Relaxed structures from a DFT study of CH3OH adsorbed on Ru(10-15) precovered with 1.2 dmbd per nm²

They can include metastable forms and reference structures, such as a clean host or a free molecule. Learned potentials proposed many of the starting structures, and made any amorphous part.

A slab (C13H24ORu100), relaxed in rev-vdW-DF2 with the first 50 atoms held:
138
Lattice="14.2115 0 0 -6.4626 11.9131 0 0 0 25" pbc="T T F"
Ru 7.378 0.919 6
Ru 6.086 3.301 6
Ru 4.793 5.684 6
Ru 3.501 8.067 6
Ru 2.208 10.449 6
Ru 0.273 0.148 6.134
Ru -1.02 2.53 6.134
Ru -2.312 4.913 6.134
Ru -3.605 7.296 6.134
Ru -4.897 9.678 6.134
Ru 4.793 1.058 6.803
Ru 3.501 3.441 6.803
Ru 2.208 5.824 6.803
Ru 0.916 8.206 6.803
Ru -0.377 10.589 6.803
Ru 11.899 0.287 6.937
Ru 10.607 2.67 6.937
Ru 9.314 5.053 6.937
Ru 8.022 7.435 6.937
Ru 6.729 9.818 6.937
Ru 2.208 1.198 7.607
Ru 0.916 3.581 7.607
Ru -0.377 5.963 7.607
Ru -1.669 8.346 7.607
Ru -2.962 10.729 7.607
Ru 9.314 0.427 7.741
Ru 8.022 2.81 7.741
Ru 6.729 5.192 7.741
Ru 5.437 7.575 7.741
Ru 4.144 9.957 7.741
Ru -0.377 1.338 8.411
Ru -1.669 3.72 8.411
Ru -2.962 6.103 8.411
Ru -4.254 8.485 8.411
Ru -5.547 10.868 8.411
Ru 6.729 0.567 8.544
Ru 5.437 2.949 8.544
Ru 4.144 5.332 8.544
Ru 2.852 7.714 8.544
Ru 1.559 10.097 8.544
Ru 11.25 1.477 9.214
Ru 9.957 3.86 9.214
Ru 8.665 6.242 9.214
Ru 7.372 8.625 9.214
Ru 6.08 11.008 9.214
Ru 4.144 0.706 9.348
Ru 2.852 3.089 9.348
Ru 1.559 5.471 9.348
Ru 0.267 7.854 9.348
Ru -1.026 10.237 9.348
Ru 8.671 1.619 10.026
Ru 7.375 4.003 10.022
Ru 6.089 6.387 10.015
Ru 4.797 8.765 10.009
Ru 3.504 11.149 10.018
Ru 1.559 0.847 10.111
Ru 0.268 3.232 10.119
Ru -1.017 5.613 10.121
Ru -2.307 7.998 10.118
Ru -3.602 10.377 10.112
Ru 6.082 1.75 10.78
Ru 4.782 4.138 10.793
Ru 3.492 6.523 10.794
Ru 2.202 8.908 10.792
Ru 0.917 11.286 10.763
Ru 13.184 0.982 10.935
Ru 10.589 5.743 10.95
Ru 9.296 8.135 10.935
Ru 8.008 10.505 10.948
Ru 11.883 3.371 10.958
Ru 3.465 1.888 11.611
Ru -1.688 11.416 11.62
Ru 10.585 1.12 11.723
Ru 9.283 3.49 11.727
Ru 2.185 4.265 11.651
Ru 7.994 5.881 11.742
Ru 0.885 6.65 11.663
Ru 6.709 8.266 11.733
Ru -0.4 9.053 11.655
Ru 5.417 10.656 11.714
Ru 0.885 2.026 12.326
Ru -0.429 4.4 12.35
Ru -1.716 6.782 12.343
Ru -2.996 9.173 12.331
Ru -4.258 11.567 12.316
Ru 7.981 1.237 12.472
Ru 6.7 3.634 12.468
Ru 5.385 5.995 12.477
Ru 4.096 8.382 12.47
Ru 2.8 10.766 12.475
Ru 12.615 2.203 13.147
Ru 11.271 4.604 13.128
Ru 9.992 7.01 13.083
Ru 8.73 9.367 13.124
Ru 2.9 6.196 13.228
Ru 1.624 8.57 13.229
Ru 7.444 11.716 13.15
Ru 5.434 1.413 13.292
Ru 4.17 3.836 13.264
Ru 0.284 10.937 13.299
H 9.337 3.655 14.441
H 4.62 11.156 14.849
O 10.058 4.118 14.945
C 4.66 2.396 15.132
H 8.849 5.841 15.078
H 5.534 9.659 15.067
C 7.998 10.65 15.065
C 6.771 11.428 15.148
H -2.903 11.837 15.059
H 11.146 1.313 15.215
C 12.13 1.792 15.191
C 5.735 0.129 15.333
C 13.313 0.97 15.255
H 7.86 9.566 15.268
H -2.043 10.318 15.324
H 1.28 1.218 15.427
C 5.848 1.583 15.37
H 8.019 1.801 15.432
H 3.674 1.996 15.385
H 4.776 3.461 15.436
C 5.466 10.708 15.391
C 0.437 11.184 15.432
H -5.294 11.046 15.501
H 7.098 3.318 15.563
C -2.067 11.38 15.609
H 0.341 2.701 15.661
H 12.165 2.745 15.73
C 9.481 5.192 15.719
H 1.395 11.625 15.718
C 0.345 1.617 15.842
C 7.109 2.256 15.853
H 0.266 10.203 15.891
H 10.315 5.769 16.134
H 8.869 4.774 16.533
H 5.232 10.727 16.472
H -2.284 11.447 16.692
H 0.357 1.447 16.935
H 7.175 2.195 16.956

A slab (C13H24ORu100), relaxed in rev-vdW-DF2 with the first 50 atoms held:
138
Lattice="14.2115 0 0 -6.4626 11.9131 0 0 0 25" pbc="T T F"
Ru 7.378 0.919 6
Ru 6.086 3.301 6
Ru 4.793 5.684 6
Ru 3.501 8.067 6
Ru 2.208 10.449 6
Ru 0.273 0.148 6.134
Ru -1.02 2.53 6.134
Ru -2.312 4.913 6.134
Ru -3.605 7.296 6.134
Ru -4.897 9.678 6.134
Ru 4.793 1.058 6.803
Ru 3.501 3.441 6.803
Ru 2.208 5.824 6.803
Ru 0.916 8.206 6.803
Ru -0.377 10.589 6.803
Ru 11.899 0.287 6.937
Ru 10.607 2.67 6.937
Ru 9.314 5.053 6.937
Ru 8.022 7.435 6.937
Ru 6.729 9.818 6.937
Ru 2.208 1.198 7.607
Ru 0.916 3.581 7.607
Ru -0.377 5.963 7.607
Ru -1.669 8.346 7.607
Ru -2.962 10.729 7.607
Ru 9.314 0.427 7.741
Ru 8.022 2.81 7.741
Ru 6.729 5.192 7.741
Ru 5.437 7.575 7.741
Ru 4.144 9.957 7.741
Ru -0.377 1.338 8.411
Ru -1.669 3.72 8.411
Ru -2.962 6.103 8.411
Ru -4.254 8.485 8.411
Ru -5.547 10.868 8.411
Ru 6.729 0.567 8.544
Ru 5.437 2.949 8.544
Ru 4.144 5.332 8.544
Ru 2.852 7.714 8.544
Ru 1.559 10.097 8.544
Ru 11.25 1.477 9.214
Ru 9.957 3.86 9.214
Ru 8.665 6.242 9.214
Ru 7.372 8.625 9.214
Ru 6.08 11.008 9.214
Ru 4.144 0.706 9.348
Ru 2.852 3.089 9.348
Ru 1.559 5.471 9.348
Ru 0.267 7.854 9.348
Ru -1.026 10.237 9.348
Ru 8.672 1.625 10.012
Ru 7.382 4 10.014
Ru 6.082 6.385 10.022
Ru 4.792 8.767 10.024
Ru 3.498 11.159 10.018
Ru 1.562 0.85 10.115
Ru 0.269 3.231 10.116
Ru -1.024 5.617 10.116
Ru -2.309 8.002 10.118
Ru -3.6 10.381 10.12
Ru 6.082 1.758 10.794
Ru 4.78 4.141 10.796
Ru 3.487 6.529 10.776
Ru 2.202 8.911 10.766
Ru 0.914 11.287 10.793
Ru 13.177 0.974 10.919
Ru 11.885 3.353 10.947
Ru 8.012 10.501 10.939
Ru 10.583 5.76 10.954
Ru 9.302 8.12 10.956
Ru 2.179 4.253 11.616
Ru 0.889 6.651 11.626
Ru 10.597 1.116 11.726
Ru 3.478 1.894 11.656
Ru 9.299 3.5 11.74
Ru 7.988 5.88 11.721
Ru 6.697 8.261 11.729
Ru -0.385 9.026 11.656
Ru 5.406 10.642 11.707
Ru -1.696 11.416 11.66
Ru 0.874 2.037 12.325
Ru -0.414 4.412 12.327
Ru -1.717 6.789 12.339
Ru -3.011 9.167 12.346
Ru -4.263 11.562 12.318
Ru 7.971 1.25 12.473
Ru 6.669 3.633 12.479
Ru 5.411 6.016 12.466
Ru 4.09 8.398 12.468
Ru 2.793 10.78 12.476
Ru 12.616 2.217 13.144
Ru 11.303 4.588 13.092
Ru 10.008 6.973 13.131
Ru 8.724 9.387 13.116
Ru 7.412 11.715 13.142
Ru 5.489 1.435 13.231
Ru 0.311 10.984 13.229
Ru 4.201 3.784 13.271
Ru 2.86 6.168 13.289
Ru 1.57 8.568 13.295
H 7.875 6.323 14.343
H 5.024 10.839 14.824
O 8.705 6.476 14.874
H 9.007 4.398 15.04
C 7.694 10.498 15.011
H 10.627 0.446 15.075
C 3.33 5.012 15.141
H 0.647 5.414 15.117
C 14.079 0.022 15.247
C 12.777 0.678 15.176
H 6.822 9.874 15.223
H 1.176 1.767 15.348
C 12.633 2.114 15.293
C 3.292 6.456 15.349
C 2.004 7.141 15.338
H 4.652 8.167 15.3
H 8.648 10.04 15.348
H 2.466 4.407 15.432
H 4.296 4.541 15.429
H -0.156 6.963 15.379
C 1.91 8.585 15.421
C 5.048 11.784 15.387
H 2.003 0.209 15.497
H 5.44 6.592 15.483
H 11.668 2.46 15.684
H -0.731 2.701 15.66
C 8.97 5.299 15.676
C 0.731 6.372 15.65
H 2.803 9.158 15.684
C 1.085 0.753 15.764
C 4.552 7.175 15.771
H 1 8.975 15.893
H 9.94 5.463 16.161
H 8.183 5.194 16.438
H 4.949 11.549 16.464
H 0.693 6.167 16.737
H 1.037 0.835 16.866
H 4.563 7.315 16.868

A slab (C13H24ORu100), relaxed in rev-vdW-DF2 with the first 50 atoms held:
138
Lattice="14.2115 0 0 -6.4626 11.9131 0 0 0 25" pbc="T T F"
Ru 7.378 0.919 6
Ru 6.086 3.301 6
Ru 4.793 5.684 6
Ru 3.501 8.067 6
Ru 2.208 10.449 6
Ru 0.273 0.148 6.134
Ru -1.02 2.53 6.134
Ru -2.312 4.913 6.134
Ru -3.605 7.296 6.134
Ru -4.897 9.678 6.134
Ru 4.793 1.058 6.803
Ru 3.501 3.441 6.803
Ru 2.208 5.824 6.803
Ru 0.916 8.206 6.803
Ru -0.377 10.589 6.803
Ru 11.899 0.287 6.937
Ru 10.607 2.67 6.937
Ru 9.314 5.053 6.937
Ru 8.022 7.435 6.937
Ru 6.729 9.818 6.937
Ru 2.208 1.198 7.607
Ru 0.916 3.581 7.607
Ru -0.377 5.963 7.607
Ru -1.669 8.346 7.607
Ru -2.962 10.729 7.607
Ru 9.314 0.427 7.741
Ru 8.022 2.81 7.741
Ru 6.729 5.192 7.741
Ru 5.437 7.575 7.741
Ru 4.144 9.957 7.741
Ru -0.377 1.338 8.411
Ru -1.669 3.72 8.411
Ru -2.962 6.103 8.411
Ru -4.254 8.485 8.411
Ru -5.547 10.868 8.411
Ru 6.729 0.567 8.544
Ru 5.437 2.949 8.544
Ru 4.144 5.332 8.544
Ru 2.852 7.714 8.544
Ru 1.559 10.097 8.544
Ru 11.25 1.477 9.214
Ru 9.957 3.86 9.214
Ru 8.665 6.242 9.214
Ru 7.372 8.625 9.214
Ru 6.08 11.008 9.214
Ru 4.144 0.706 9.348
Ru 2.852 3.089 9.348
Ru 1.559 5.471 9.348
Ru 0.267 7.854 9.348
Ru -1.026 10.237 9.348
Ru 8.672 1.625 10.012
Ru 7.382 4 10.014
Ru 6.082 6.385 10.022
Ru 4.792 8.767 10.023
Ru 3.498 11.159 10.018
Ru 1.562 0.85 10.115
Ru 0.269 3.231 10.116
Ru -1.024 5.617 10.116
Ru -2.309 8.002 10.118
Ru -3.6 10.381 10.12
Ru 6.082 1.758 10.794
Ru 4.78 4.141 10.796
Ru 3.487 6.529 10.776
Ru 2.202 8.911 10.766
Ru 0.914 11.287 10.794
Ru 13.177 0.974 10.919
Ru 11.885 3.353 10.947
Ru 8.012 10.501 10.939
Ru 10.583 5.76 10.954
Ru 9.302 8.12 10.956
Ru 2.179 4.254 11.616
Ru 0.889 6.651 11.626
Ru 10.597 1.116 11.726
Ru 3.478 1.894 11.656
Ru 9.299 3.5 11.74
Ru 7.988 5.88 11.721
Ru 6.697 8.261 11.729
Ru -0.384 9.026 11.656
Ru 5.406 10.642 11.707
Ru -1.696 11.416 11.66
Ru 0.874 2.037 12.325
Ru -0.414 4.412 12.328
Ru -1.717 6.789 12.339
Ru -3.011 9.167 12.346
Ru -4.263 11.562 12.318
Ru 7.971 1.249 12.473
Ru 6.669 3.634 12.479
Ru 5.412 6.016 12.466
Ru 4.09 8.399 12.468
Ru 2.793 10.78 12.476
Ru 12.616 2.217 13.145
Ru 11.303 4.588 13.092
Ru 10.008 6.974 13.131
Ru 8.724 9.387 13.117
Ru 7.411 11.716 13.143
Ru 5.489 1.435 13.231
Ru 0.311 10.984 13.229
Ru 4.202 3.784 13.271
Ru 2.86 6.168 13.29
Ru 1.57 8.567 13.295
H 7.878 6.322 14.347
H 5.022 10.844 14.822
O 8.708 6.48 14.876
C 7.694 10.5 15.012
H 10.626 0.45 15.08
H 9.003 4.402 15.05
C 3.331 5.01 15.141
H 0.648 5.411 15.116
C 14.079 0.024 15.247
C 12.777 0.68 15.177
H 6.822 9.876 15.225
H 1.177 1.769 15.345
C 12.635 2.117 15.293
C 2.005 7.138 15.338
H 4.653 8.165 15.305
H 8.648 10.042 15.35
H 2.467 4.405 15.431
H 4.297 4.539 15.428
C 3.294 6.454 15.35
H -0.155 6.959 15.379
C 1.91 8.582 15.421
C 5.048 11.786 15.389
H 2.004 0.211 15.495
H 5.441 6.59 15.489
C 0.732 6.368 15.649
H 11.671 2.464 15.685
H -0.728 2.703 15.659
C 8.979 5.306 15.682
H 2.803 9.155 15.684
C 1.086 0.755 15.763
C 4.552 7.173 15.774
H 1 8.971 15.893
H 9.955 5.468 16.154
H 8.2 5.209 16.453
H 4.951 11.549 16.465
H 0.695 6.163 16.736
H 1.039 0.839 16.864
H 4.561 7.311 16.872

A slab (C13H24ORu100), relaxed in rev-vdW-DF2 with the first 50 atoms held:
138
Lattice="14.2115 0 0 -6.4626 11.9131 0 0 0 25" pbc="T T F"
Ru 7.378 0.919 6
Ru 6.086 3.301 6
Ru 4.793 5.684 6
Ru 3.501 8.067 6
Ru 2.208 10.449 6
Ru 0.273 0.148 6.134
Ru -1.02 2.53 6.134
Ru -2.312 4.913 6.134
Ru -3.605 7.296 6.134
Ru -4.897 9.678 6.134
Ru 4.793 1.058 6.803
Ru 3.501 3.441 6.803
Ru 2.208 5.824 6.803
Ru 0.916 8.206 6.803
Ru -0.377 10.589 6.803
Ru 11.899 0.287 6.937
Ru 10.607 2.67 6.937
Ru 9.314 5.053 6.937
Ru 8.022 7.435 6.937
Ru 6.729 9.818 6.937
Ru 2.208 1.198 7.607
Ru 0.916 3.581 7.607
Ru -0.377 5.963 7.607
Ru -1.669 8.346 7.607
Ru -2.962 10.729 7.607
Ru 9.314 0.427 7.741
Ru 8.022 2.81 7.741
Ru 6.729 5.192 7.741
Ru 5.437 7.575 7.741
Ru 4.144 9.957 7.741
Ru -0.377 1.338 8.411
Ru -1.669 3.72 8.411
Ru -2.962 6.103 8.411
Ru -4.254 8.485 8.411
Ru -5.547 10.868 8.411
Ru 6.729 0.567 8.544
Ru 5.437 2.949 8.544
Ru 4.144 5.332 8.544
Ru 2.852 7.714 8.544
Ru 1.559 10.097 8.544
Ru 11.25 1.477 9.214
Ru 9.957 3.86 9.214
Ru 8.665 6.242 9.214
Ru 7.372 8.625 9.214
Ru 6.08 11.008 9.214
Ru 4.144 0.706 9.348
Ru 2.852 3.089 9.348
Ru 1.559 5.471 9.348
Ru 0.267 7.854 9.348
Ru -1.026 10.237 9.348
Ru 8.671 1.619 10.026
Ru 7.375 4.003 10.022
Ru 6.089 6.387 10.015
Ru 4.797 8.765 10.009
Ru 3.504 11.149 10.018
Ru 1.559 0.847 10.111
Ru 0.268 3.232 10.119
Ru -1.016 5.613 10.121
Ru -2.307 7.998 10.118
Ru -3.602 10.377 10.112
Ru 6.082 1.75 10.779
Ru 4.782 4.138 10.793
Ru 3.493 6.523 10.794
Ru 2.202 8.908 10.792
Ru 0.917 11.286 10.765
Ru 13.185 0.981 10.935
Ru 10.589 5.743 10.95
Ru 9.296 8.134 10.935
Ru 8.009 10.505 10.948
Ru 11.883 3.371 10.958
Ru 3.465 1.887 11.611
Ru -1.689 11.416 11.62
Ru 10.586 1.12 11.723
Ru 9.283 3.49 11.727
Ru 2.185 4.265 11.651
Ru 7.994 5.881 11.742
Ru 0.885 6.651 11.663
Ru 6.709 8.265 11.733
Ru -0.4 9.053 11.655
Ru 5.417 10.655 11.714
Ru 0.884 2.026 12.326
Ru -0.428 4.4 12.349
Ru -1.716 6.782 12.343
Ru -2.996 9.173 12.331
Ru -4.258 11.567 12.317
Ru 7.983 1.238 12.471
Ru 6.699 3.634 12.468
Ru 5.385 5.994 12.477
Ru 4.096 8.382 12.471
Ru 2.803 10.766 12.475
Ru 12.618 2.204 13.147
Ru 11.272 4.605 13.128
Ru 9.992 7.01 13.082
Ru 8.73 9.366 13.124
Ru 2.9 6.195 13.228
Ru 1.624 8.57 13.229
Ru 7.443 11.716 13.151
Ru 5.435 1.411 13.291
Ru 4.17 3.833 13.264
Ru 0.286 10.937 13.298
H 9.351 3.634 14.442
H 4.613 11.181 14.849
O 10.065 4.111 14.944
C 4.656 2.378 15.132
H 8.822 5.81 15.069
H 5.508 9.672 15.064
C 7.984 10.632 15.063
C 6.768 11.425 15.148
H -2.878 11.8 15.077
H 11.165 1.337 15.234
C 12.155 1.803 15.197
C 5.76 0.122 15.334
C 13.328 0.965 15.256
H 7.831 9.55 15.262
H -1.996 10.294 15.338
H 1.299 1.18 15.426
C 5.853 1.579 15.367
H 8.021 1.821 15.429
H 3.673 1.966 15.382
H 4.758 3.443 15.438
C 5.453 10.721 15.39
C 0.473 11.193 15.428
H -5.305 11.015 15.505
H 0.383 2.68 15.647
H 7.084 3.328 15.551
C -2.032 11.356 15.621
H 12.206 2.757 15.733
C 9.469 5.179 15.712
H 1.429 11.648 15.698
C 0.37 1.598 15.837
C 7.106 2.268 15.848
H 0.32 10.213 15.894
H 10.294 5.776 16.117
H 8.872 4.755 16.534
H 5.22 10.742 16.471
H -2.241 11.422 16.706
H 0.378 1.437 16.931
H 7.172 2.214 16.951
